PdIrGe2 (Pmc2_1) by SevenNet-l3i5 (machine-learned potential) => V/N 16.4 Å3/atom
Co2Ga2Ge (P-3m1) by SevenNet-0 (machine-learned potential) => GH 36.67 GPa, polycrystalline Young's modulus (Hill) 101.0 GPa, elastic constant C11 181.7 GPa, elastic constant C12 117.0 GPa, elastic constant C13 101.8 GPa, elastic constant C33 221.5 GPa